Calculated properties

| Formula | Symmetry | Functional | Result |
|---|---|---|---|
| Ca$_2$La$_3$Ir$_2$ | C2/m | r²SCAN | mean Bader charge (Ca) 1.18 e; mean Bader charge (La) 0.78 e; mean Bader charge (Ir) -2.35 e |
| K4Hf5O12 | P-3m1 | r²SCAN | mean Bader charge (K) 0.83 e; mean Bader charge (Hf) 2.65 e; mean Bader charge (O) -1.38 e |
| CrFeRh | I4mm | r²SCAN | mean Bader charge (Cr) 0.70 e; mean Bader charge (Fe) 0.21 e; mean Bader charge (Rh) -0.91 e |
| La$_5$RuZn$_2$ | Pbam | r²SCAN | mean Bader charge (La) 0.98 e; mean Bader charge (Ru) -2.00 e; mean Bader charge (Zn) -1.46 e |
| TiNb3S6 | P6322 | r²SCAN | mean Bader charge (Ti) 1.65 e; mean Bader charge (Nb) 1.52 e; mean Bader charge (S) -1.04 e |
| Ni$_2$RhCu | P4/mmm | r²SCAN | mean Bader charge (Ni) 0.08 e; mean Bader charge (Rh) -0.16 e; mean Bader charge (Cu) 0.01 e |
| Sc$_2$Mn$_3$ | Cmce | r²SCAN | mean Bader charge (Sc) 1.42 e; mean Bader charge (Mn) -0.94 e |
| Sr$_5$InS$_6$ | C2/m | r²SCAN+rVV10 | mean Bader charge (Sr) 1.52 e; mean Bader charge (In) 1.00 e; mean Bader charge (S) -1.43 e |
| Ba$_8$ZnSn$_2$ | C2/m | r²SCAN | mean Bader charge (Ba) 0.82 e; mean Bader charge (Zn) -2.08 e; mean Bader charge (Sn) -2.24 e |
| Y6In2BO | Fm-3m | r²SCAN | mean Bader charge (Y) 1.48 e; mean Bader charge (In) -2.36 e; mean Bader charge (B) -2.59 e; mean Bader charge (O) -1.59 e |
| LiCe$_2$In$_3$ | P6$_3$/mmc | r²SCAN | mean Bader charge (Li) 0.84 e; mean Bader charge (Ce) 1.07 e; mean Bader charge (In) -0.99 e |
| K2CoO2 | P21/c | r²SCAN+U | mean Bader charge (K) 0.81 e; mean Bader charge (Co) 1.01 e; mean Bader charge (O) -1.32 e |
| Bi2Te | P-3m1 | r²SCAN+rVV10 | mean Bader charge (Bi) 0.27 e; mean Bader charge (Te) -0.54 e |
| Ca$_2$SeF$_2$ | I4/mmm | r²SCAN | mean Bader charge (Ca) 1.60 e; mean Bader charge (Se) -1.50 e; mean Bader charge (F) -0.85 e |
| Ba4Sn2O | P21/m | r²SCAN | mean Bader charge (Ba) 1.22 e; mean Bader charge (Sn) -1.71 e; mean Bader charge (O) -1.45 e |
| Hf$_2$ZrCu$_9$ | R-3m | r²SCAN | mean Bader charge (Hf) 1.42 e; mean Bader charge (Zr) 1.57 e; mean Bader charge (Cu) -0.49 e |